GGA-PBEsol predicts that the band of the rock of CH2 bonded to C and N (mixed with the rock of CH3 bonded to C; 4 modes per cell) at the reacting site after the step Hf(NEtMe)4 → Hf(NEtMe)3* + NEtMe* on adsorbate-free Si(100) with tilted dimers in a p(2×2) arrangement (1.2 nm² cell) (remark: not checked against measurements; the product may have lower forms) has an absolute IR intensity A per cell (E-field perpendicular to the surface) of 2.4 km/mol.
rev-vdW-DF2 predicts that the band of the umbrella of CH3 bonded to Si (3 modes per cell) at the reacting site after the step O-H* + SiMe3Cl → O-SiMe3* + HCl on a-SiO₂ surface at a coverage of 4.1 OH/nm² (1.5 nm² cell) (remark: not checked against measurements; one small patch, and a learned potential made the glass; the product may have lower forms) has an absolute IR intensity A per cell (E-field perpendicular to the surface) of 25 km/mol.
GGA-PBEsol predicts that the band of the symmetric Si-N stretch of N bonded to Hf and two Si (mixed with the skeletal bend at Si bonded to Cl, Hf and three N; one mode per cell) at the reacting site after the step HfCl4 → HfCl3* + Cl* on bare beta-Si₃N₄ (0001) (1.5 nm² cell) (remark: not checked against measurements; the product may have lower forms; less sure, as it couples to atoms that were held) has an absolute IR intensity A per cell (E-field perpendicular to the surface) of 110 km/mol.